Calculated properties

formula; symmetry; method; static dielectric constant ε0
rhenium tribromide (ReBr₃); R3̄m, rhombohedral; r2SCAN and r2SCAN+rVV10; 5.6